DFT results

Within SCAN, trigonal Al2TeO6 [P-31m, No. 162] (+3% biaxial strain in the (11-20) plane) is found to have an elastic strain energy of 23.90 meV/atom and an average in-plane stress (tensile positive) of 13.70 GPa.